{"compound": "Nb2Mn3Ga", "space_group": "C2, monoclinic", "method": "r²SCAN", "electrons per atom (filled shells, Ga 4p)": 2.7, "band centre from the Fermi level (filled shells, Ga 4p) [eV]": -3.27}
{"compound": "C4H6S4", "space_group": "P21/c, monoclinic", "method": "r²SCAN+rVV10", "hole mass (at 12° from the normal to the ab plane) [m_e]": 1.6, "hole mass (at 12° from a) [m_e]": 4.7, "hole mass (along b) [m_e]": 7.0}
{"compound": "ordered AgSe0.5S0.5", "space_group": "Cm, monoclinic", "method": "r²SCAN", "mean Bader basin volume (Ag) [Å³]": 18.5, "mean Bader basin volume (Se) [Å³]": 24.2, "mean Bader basin volume (S) [Å³]": 21.7}
{"compound": "Sr2Pd3InAs4", "space_group": "P-4m2, tetragonal", "method": "r²SCAN", "volume [Å³/atom]": 21}
{"compound": "Ir3Cu2", "space_group": "R-3m, rhombohedral", "method": "r²SCAN", "volume [Å³/atom]": 13}
{"compound": "FeNiGe4", "space_group": "I4/mcm, tetragonal", "method": "r²SCAN", "wavelength (dip in reflectance) [nm]": 470, "reflectance (dip in reflectance) [%]": 53}
{"compound": "TiCl4·5H2O", "space_group": "C2/c, monoclinic", "method": "r²SCAN+rVV10", "hole mass (at 14° from [10−1]) [m_e]": 8.1, "hole mass (along b) [m_e]": 10, "hole mass (at 7° from [101]) [m_e]": 23}
{"compound": "FrTlI2", "space_group": "R-3m, rhombohedral", "method": "r²SCAN+rVV10", "energy above hull [meV/atom]": 53, "density [g/cm³]": 5.65, "formation energy with spin-orbit coupling [eV/atom]": -1.132}
{"compound": "K3PaTa2O9", "space_group": "P-3m1, trigonal", "method": "r²SCAN", "energy above hull [meV/atom]": 11, "cohesive energy [eV/atom]": 6.42, "density [g/cm³]": 6.80, "formation energy with spin-orbit coupling [eV/atom]": -3.068}
{"compound": "NbMoSi4", "space_group": "P2, monoclinic", "method": "r²SCAN", "plasma frequency [eV]": 2.10, "rms Fermi velocity [×10⁵ m/s]": 2.89, "resistivity times mean free path [×10⁻¹⁶ Ω m²]": 37.1, "lowest plasma frequency [eV]": 1.81, "highest plasma frequency [eV]": 2.23, "resistivity times mean free path along best axis [×10⁻¹⁶ Ω m²]": 31.9}
{"compound": "Mn2RuIr", "space_group": "P4/mmm", "method": "r²SCAN", "reflectance (450 nm) [%]": 68, "reflectance (550 nm) [%]": 65, "reflectance (633 nm) [%]": 62, "reflectance (650 nm) [%]": 62}
{"compound": "K2PbHfTe4", "space_group": "P2/m, monoclinic", "method": "r²SCAN+rVV10 shifted to the HSE06 gap", "refractive index at long wavelengths": 3.01, "electronic permittivity": 9.03, "refractive index at 589 nm": 4.30, "birefringence at long wavelengths": 0.589, "birefringence at 589 nm": 2.658, "onset of direct absorption at 1 per μm [eV]": 1.26}